Computed values

Within r²SCAN+rVV10, HfS in P6$_{3}$mc is found to have an E − E(P$\bar{6}$m2) of 575.4 meV/atom.